DFT results

formula, symmetry, system, functional, remark, density of states within about 0.2 eV of the Fermi level [states/eV per atom]
Ir3Se2Te4, C2/m, "(110) surface, 15.4 Å film", GGA-PBEsol, -, 0.340
Li2CdSb, -, "(110) film, about 7 Å thick, with Tl for the outermost Cd", MS-B86bl, -, 0.117
tetragonal In2Ir2La, I4/mmm, "(100) surface plane, 4.3-Å-thick slab", BEEF-vdW, -, 0.547
Sc3Cu, Immm, "(010) surface, 7.1 Å film", vdW-DF2, -, 1.955
tetragonal CuSr2, I4/mcm, "(101) surface plane, 7.7-Å-thick slab", HSE06 hybrid DFT, -, 0.592
Ga2VZr6, -, "(10-10) thin film, approximately 13 Å thick, indexed in the unit cell of the ordered structure", r2SCAN meta-GGA, -, 1.008
monoclinic AsGaMg, C2, "(001) surface plane, 15.0-Å-thick slab", WC, doubtful: the cell's symmetry or starting geometry may have kept it from a lower structure, 0.055
orthorhombic GaLa2Rh2, Cmce, "(110) surface plane, 5.1-Å-thick slab", r2SCAN meta-GGA, -, 0.825
orthorhombic GeRhTa, Pnma, "(010) surface plane, 5.7-Å-thick slab", WC, -, 0.772
orthorhombic CNbV2, Cmcm, "(010) surface plane, 4.4-Å-thick slab", vdW-DF3-opt1, -, 1.310
tetragonal HfSbY, P4/nmm, -, TM, -, 0.805
BaAuSn3, I4mm, "(100) surface, 5.0 Å film", DFT-LDA, -, 0.695